Computed values

r2SCAN meta-GGA gives Ag7Au5 in Pmm2 a density of states within about 0.4 eV of the Fermi level of 0.259 states/eV per atom.
r2SCAN+rVV10 predicts that Pd substituting for Nb in L12 NbRu3 (1 in every 8 substituted) has a density of states within about 0.4 eV of the Fermi level of 1.042 states/eV per atom.
GGA-PBEsol gives ordered MgSi0.5Ge0.5O3 in C2/m a volume of 9 Å³ per atom.
WC gives Mo substituting for Fe in Al3FeSi2 in Pbcn (1 in every 4 substituted) (remark: doubtful: it includes the strain energy of another functional's geometry) a substitution energy of 1.4 eV.
EAM (force field) gives the (100) face of Al5Fe2Ti in I4/mmm (9.8 Å thick) a surface energy of 1.2 J/m².
vdW-DF-cx gives Pd4Ti in I4/m (remark: doubtful: it includes the strain energy of another functional's geometry) a formation energy of -0.5 eV per atom.
DFT-LDA predicts that a neutral Mg vacancy in MgLa3O in Pm-3m (40-atom cell) has a density of states within about 0.4 eV of the Fermi level of 0.862 states/eV per atom.
r2SCAN+SOC gives the (100) face of ordered Pt2Ge0.2Si0.8 in C2/m (10.2 Å thick) a work function of 5.3 eV.
PBEsol+DMFT predicts that the (0001) face of Nb2W5 in R-3m (6.4 Å thick) has a largest lasting moment of a d shell in the paramagnet of 0.000 μB, a largest instantaneous moment of a d shell of 1.704 μB and a mass enhancement of the quasiparticles of 1.016.
HSE06 hybrid DFT predicts that the (111) face of BCo6Sn2 in Fm-3m (12.9 Å thick) (remark: doubtful: it includes the strain energy of another functional's geometry) has a surface energy of -1.1 J/m².
HSE06 hybrid DFT predicts that the (010) face of GaNi4Ta in C2/m (11.7 Å thick) (remark: doubtful: it includes the strain energy of another functional's geometry) has a surface energy of 2.4 J/m².
HSE06 hybrid DFT predicts that a neutral vacancy on the Pu sublattice in PtPu in Cmcm (24-atom supercell, Pt-rich conditions) (remark: doubtful: it includes the strain energy of another functional's geometry) has a formation energy of 1.2 eV.